First-principles data

Task: estimate the r2SCAN+rVV10 result for a surface Ir atom (bonded to 9 Ir, and to Si of the adsorbate; 1.2 Å below the adsorbate-free surface's top heavy atom) beside reacted SiH2Cl2 (split into ClHSi (on Ir and O), OH (with O from the slab, with no bond to the surface) and Cl (on Ir)) on Ir(111), with a quarter layer of O in fcc hollows (2×2) (coverage 0.98 per nm²) (remark: other products may be lower).
Answer: smallest bond length d(Ir–Ir) 2.68 angstrom, length of the longest iridium–iridium bond 2.75 angstrom and surface–adsorbate Ir–Si bond length 2.32 angstrom

Q: What does rev-vdW-DF2 give for the reaction MoO3* → MoO2* + O* on Mo(321) (remark: this method missed its lab check)?
A: The reaction barrier measured from the adsorbed reactant is 0.15 eV and the saddle-point energy with respect to the gaseous reactant is -7.22 eV.

Q: What does r2SCAN+rVV10 give for a vertical heterostructure of bottom WSe2 (AbA), middle MoSe2 (BcB) and top WSe2 (CaC) monolayers (atomic planes listed from the bottom, A/B/C for anions, layers strained to share one in-plane unit cell) (remark: not checked against measurements)?
A: The areal density of electrons transferred upward from layer 1 to layer 2 is 2.42 ×10¹² cm⁻² and the areal density of electrons transferred upward from layer 2 to layer 3 is 0.46 ×10¹² cm⁻².

Q: What does r2SCAN+rVV10 give for monoclinic (P21/c) ZrO2 with Mo on 6.25% of the cation sites and compensating vacancies on 3.12% of the cation sites (stress-free, one quasi-random Zr29Mo2O64 cell) (remark: not checked against measurements)?
A: The shortest lattice parameter of the pseudocubic cell is 5.115 angstrom, the median of the three pseudocubic lattice parameters is 5.225 angstrom and the max(apc, bpc, cpc) is 5.256 angstrom.

Task: estimate the r2SCAN+rVV10 result for the reaction H* + H* → H2(g) (recombinative desorption) at two neighbouring top atoms (B-H and Ga-H) on H/GaN(0001) (three out of four top-layer atoms carry H, 1.05 nm² simulation cell).
Answer: q_Bader of the reacting Ga atom at the TS 0.89 e and q_Bader of the reacting B atom at the TS 2.08 e

Task: estimate the r2SCAN+rVV10 result for the etch step *RuF3 + *F → RuF4(g) (the Ru is an adatom, and takes F from the terrace) on Ru(0001) with 1.0×10¹⁴ F/cm² on its terrace (periodic surface cell, 1.01 nm² in area) (remark: not checked against measurements; a higher saddle may lie on the way; a structure isn't fully relaxed).
Answer: barrier height 0.63 eV and reverse barrier from the adsorbed products 0.13 eV

Q: What does DFT-r2SCAN give for the 99 O atoms in amorphous In-Ga-Zn oxide (In:Ga:Zn = 2:1:1) (defect-free, quenched sample 6) (remark: such values missed their lab check; a learned potential made the glass)?
A: The mean absolute ¹⁷O quadrupolar coupling constant C_Q over all sites is 3.43 MHz, the average absolute ¹⁷O NQCC (C_Q) across the 44 sites bonded to 3 metal cations is 4.49 MHz and the average absolute ¹⁷O NQCC (C_Q) across the 55 sites bonded to 4 metal cations is 2.59 MHz.

Q: What does transition-state theory on ωB97M-V//r2SCAN+rVV10 give for H2 adsorbed on a full inhibitor layer of benzotriazole (bound by benzotriazole + OH* → C6H4N3* + H2O; 2.1 per nm²) on amorphous SiO2 with 4.1 OH per nm² (1.45 nm² cell) (remark: r2SCAN+rVV10 missed its lab check on layers' densities and losses; one patch of a glass that a learned potential made; the slab has a lower form)?
A: The log10 of the first-order rate constant for molecular desorption in s⁻¹ at 150 °C is 12.1, the log10 of the first-order rate constant for molecular desorption in s⁻¹ at 250 °C is 12.1, the log10 of the first-order rate constant for molecular desorption in s⁻¹ at 350 °C is 12.1 and the log10 of the first-order rate constant for molecular desorption in s⁻¹ at 450 °C is 12.1.